- RbHgGaF₆ in #149: TM calculated maximum gap around the Fermi energy 3.277 eV, calculated energy separation between the highest filled and lowest empty states 3.277 eV